Simulation summary

Calculations on an unsupported 6-cation-layer (111) slab cleaved from ferroelectric o-ZrO$_2$ (Pca21) (polar axis c, with 1 × (OH⁻ added on the positive face and H⁺ added on the negative face), doped with 1 Si for Zr per 46 Å² cell, dopants in the middle layers) with one-shot HSE06 on r2SCAN+rVV10 orbitals and geometries (remark: not checked against measurements) yield a solution energy (taking up α-cristobalite and giving off monoclinic ZrO2) of 2.228 eV per Si.